Computed values

Formula  Case  Method  Remark  Result
F_i defect in amorphous Ga-Zn oxide, cation ratio Ga:Zn = 1:2  site average, EF at the conduction-band edge, referenced to ½F2  DD-PBE0  a learned potential made the glass; not checked against measurements  E_f (q = -1) -4.17 eV
OH adsorbed on the Al/Cu-terminated (001) surface of η2-CuAl, indexed with b < c < a  -  optB88-vdW//rev-vdW-DF2  the same calculation in rev-vdW-DF2 missed its lab check  E_form using H2O gas and H2 gas as references -1.57 eV
MoI on Si-terminated Mo3Si(110) with 11.8 preadsorbed Si atoms per nm²  in-plane cell area 1.35 nm²  rev-vdW-DF2  this method missed its lab check on clean surfaces; the surface itself rearranges  formation energy, ΔE_form, using solid Mo, HI gas and H2 gas as references -1.48 eV; change in adsorbate binding energy from the clean surface (positive = weakened, negative = strengthened) -0.51 eV
H interstitial near SiO2 on both polar faces of GaN  1.6 Å into the amorphous SiO2 from interface 1, the Ga face, (0001), of GaN against SiO2, bonded to 1 O at charge +1, bonded to 1 Ga at charge -1, Fermi level at the VBM of GaN, against H2 molecules  HSE06 hybrid DFT  one site in one model; the H stays a proton, with its electrons on the stack's own atoms; not checked against measurements  E_f (q = 0) 0.52 eV
interstitial K near the interface of Si4O5N2 on Si(001)  0.3 Å into the Si from interface 2, bonded to 1 H + 2 N + 6 O at charge +1, bonded to 1 H + 2 N + 2 O + 2 Si at charge -1, Fermi level at the VBM of Si, against bcc K  HISS  one site in one model; includes a wider rearrangement of the stack; a hybrid's energy for a metal is a doubtful reference; not checked against measurements  E_f (q = 0) 3.43 eV; E_f (q = -1) 4.87 eV
vacant O site near the boundary between non-crystalline HfO2 and non-crystalline Al2O3  1.9 Å into the amorphous HfO2 from interface 1, site bonded to 3 Hf, EF at the VBM of amorphous HfO2, vs. O2 molecules  HISS  one site in one model; the defect moves or rebonds away from this site; a lower structure may be missing; not checked against measurements  E_f (q = +2) -3.90 eV
Mo(acac)2 adsorbed on Mo(111)  acac: acetylacetonate  rev-vdW-DF2  this method missed its lab check  E_f (vs. Mo(s), CH4(g), H2O(g), H2(g)) 5.04 eV
SiH3SiH2SiH2 adsorbed on Ni-terminated δ-Ni2Si(100) (axes b < a < c) precovered with 13.4 Si per nm²  1.05 nm² cell  rev-vdW-DF2  this method missed its lab check on clean surfaces; the surface itself rearranges  E_form using SiH4 gas and H2 gas as references -1.13 eV
atomic H coadsorbed with 2.8 preadsorbed CH2CHCH2 per nm² on Rh(211)  in-plane cell area 1.07 nm²  RPBE//rev-vdW-DF2  the same calculation in rev-vdW-DF2 missed its lab check on clean surfaces  ΔEf (vs. H2(g)) -0.26 eV; change in adsorbate binding energy from the clean surface (positive = weakened, negative = strengthened) 0.17 eV
O vacancy near the interface of HfO2/SiO2 on Si(001)  3.6 Å into the amorphous HfO2 from interface 3, the second interface of SiO2 with HfO2, at a site bonded to 3 Hf, Fermi level at the VBM of Si, against O2 molecules  r2SCAN meta-GGA  one site in one model; not checked against measurements  E_f (q = +1) 6.24 eV; E_f (q = 0) 6.57 eV
interstitial Cl in amorphous In-Ga-Zn oxide (In:Ga:Zn = 4:1:1)  at a site where it rests at charge -1 as a chloride ion, with Cl bonded to Zn at 2.33 Å, Zn at 2.52 Å, In at 2.64 Å, Fermi level at the conduction band minimum, against ½Cl2  HSE06 (relaxed in HSE06)  a learned potential made the glass; not checked against measurements; one site in one model; includes a lasting rearrangement of the glass  E_f (q = -1) -1.03 eV
SiH2CH3 adsorbed on Ni/Si-terminated NiSi(111) precovered with 5.2 CH3 per nm²  1.16 nm² cell  r2SCAN+rVV10//rev-vdW-DF2  the same calculation in rev-vdW-DF2 missed its lab check on clean surfaces  formation energy referenced to gas-phase CH4, SiH4 and H2 -0.28 eV; change in adsorbate binding energy from the clean surface (positive = weakened, negative = strengthened) 0.52 eV
vacant O site near the boundary between non-crystalline Y2O3 and non-crystalline SiO2  3.7 Å into the amorphous Y2O3 from interface 1, site bonded to 3 Y, EF at the VBM of amorphous Y2O3, vs. O2 molecules  HSE06 hybrid DFT  one site in one model; not checked against measurements  E_f (q = +1) 2.13 eV; E_f (q = 0) 6.08 eV
SiCl adsorbed on (112)-oriented, Si-terminated tetragonal WSi2 after prior adsorption of 14.5 O atoms/nm²  in-plane cell area 1.24 nm²  rev-vdW-DF2  this method missed its lab check on clean surfaces; the surface itself rearranges; the layer rearranges into a higher form than its reference, and a lower one may exist; the layer has a lower arrangement that the search missed; may include a further rebuilding of the surface  formation energy referenced to gas-phase SiH4, HCl and H2 -0.50 eV; change in adsorbate binding energy from the clean surface (positive = weakened, negative = strengthened) 0.63 eV
CH3CC on Hf/N-terminated HfN(100)  -  rev-vdW-DF2  this method missed its lab check  E_form using CH4 gas and H2 gas as references 3.57 eV
Si-terminated HfSi(210) (lattice constants b < c < a) with adsorbed SiF  -  rev-vdW-DF2  this method missed its lab check; some starts fell apart, so it may be short-lived  formation energy referenced to gas-phase HF, SiH4 and H2 -1.25 eV
oxygen interstitial near the heterointerface of an amorphous Al2O3 film on amorphous SiO2  depth of 5.5 Å in amorphous Al2O3 from interface 2, 1 O neighbor(s) in charge state +2, 2 Al neighbor(s) in charge state -2, EF = E_VBM of a-Al2O3, referenced to molecular O2  r2SCAN meta-GGA  one site in one model; includes a wider rearrangement of the stack; not converged with the cell's size; not checked against measurements  E_f (q = +1) -0.69 eV; E_f (q = 0) 0.05 eV
near-interface V_Ga for SiO2 on polar-face Al0.25Ga0.75N  0.8 Å into the Al0.25Ga0.75N from interface 1, the metal face, (0001), of Al0.25Ga0.75N against SiO2, at a site bonded to 3 N + 1 O, Fermi level at the VBM of Al0.25Ga0.75N, against α-Ga  r2SCAN meta-GGA  one site in one model; the defect moves or rebonds away from this site; includes a wider rearrangement of the stack; not converged with the cell's size; not checked against measurements  E_f (q = +3) 2.36 eV
substitutional W on the Si site near the Si3N4 surface covered with SiO2  1.2 Å into the amorphous SiO2 from interface 2, at a site bonded to 1 N + 3 O, Fermi level at the VBM of amorphous Si3N4, against bcc W and Si  r2SCAN meta-GGA  one site in one model; includes a wider rearrangement of the stack; not converged with the cell's size; not checked against measurements  E_f (q = -2) 9.79 eV
RhCl adsorbed on Si-terminated MnP-structured RhSi(011) (b < a < c) precovered with 3.8 Cl nm⁻²  in-plane cell area 1.58 nm²  r2SCAN+rVV10//rev-vdW-DF2  the same calculation in rev-vdW-DF2 missed its lab check on clean surfaces  formation energy, ΔE_form, using solid Rh, HCl gas and H2 gas as references -0.80 eV
CHOH adsorbed on Ir(111) precovered with 3.9 CO per nm²  1.03 nm² cell  rev-vdW-DF2  this method missed its lab check on clean surfaces  formation energy referenced to gas-phase CH4, H2O and H2 1.17 eV; change in adsorbate binding energy from the clean surface (positive = weakened, negative = strengthened) 0.24 eV
interstitial indium near the interface between amorphous SiO2 and amorphous InGaZnO4 in model 2  3.7 Å into the amorphous SiO2 from interface 2, bonded to 4 O at charge +3, bonded to 1 O at charge +1, Fermi level at the VBM of amorphous InGaZnO4, against tetragonal In  HISS  one site in one model; includes a wider rearrangement of the stack; not converged with the cell's size; an unsure charge correction; a hybrid's energy for a metal is a doubtful reference; not checked against measurements  E_f (q = +3) -9.89 eV
vacant O site near the boundary between non-crystalline HfO2 and non-crystalline In2O3  site with 3 Hf and 1 In neighbors in amorphous HfO2, 2.0 Å away from interface 1, electron chemical potential at the a-In2O3 VBM, with respect to O2 molecules  HSE06 hybrid DFT  one site in one model; not checked against measurements  E_f (q = 0) 4.51 eV
oxygen interstitial near the heterointerface of an amorphous HfO2 film on amorphous InGa3Zn2O8  0.7 Å from interface 1 on the amorphous HfO2 side, bonded to 2 O when charged +2 and to 2 Hf + 2 Zn when charged -2, EF at the valence-band top of amorphous InGa3Zn2O8, relative to molecular O2  HISS  one site in one model; includes a wider rearrangement of the stack; not checked against measurements  E_f (q = -1) 3.41 eV; E_f (q = -2) 5.48 eV